crystal; case; theory; remark; result
hydroxylated low-quartz SiO2(0001) with 9.7 geminal Si-OH per nm²; etch step (*O)2Si(OH)2 + HF(g) + NH3(g) → (*O)2SiF(OH) + H2O(g) + NH3(g) (HF replacing OH, with NH3 as the proton's relay), 1.44 nm^2 surface supercell; RPBE//r²SCAN+rVV10; "not checked against measurements; a proton is already shared or passed in the adsorbed state"; total binding energy of the two co-adsorbed molecules before reaction (negative if bound) -0.71 eV
β-Si3N4(0001) with 6.0 × 10¹⁴ Cl/cm² and 6.0 × 10¹⁴ NH/cm²; etch step (*N)2(*NH)SiCl + HF(g) + H2O(g) → (*N)2(*NH)SiF + HCl(g) + H2O(g) (HF replacing Cl, with H2O as the proton's relay), supercell cross-section 1.50 nm²; rev-vdW-DF2//r²SCAN+rVV10; not checked against measurements; "total binding energy of the two coadsorbed reactants relative to the free molecules and surface (negative if bound) -0.65 eV; net energy change from isolated reactants to isolated products -0.54 eV; reaction energy ΔE_r (free reactants to adsorbed products, desorption excluded) -1.18 eV; E_des (both gaseous products together) 0.64 eV"